| formula | space group | method | high-energy cut-off of the phonon spectrum [meV] |
|---|---|---|---|
| Hf2Si (dihafnium silicide) | No. 140 | PBEsol + SOC | 44 |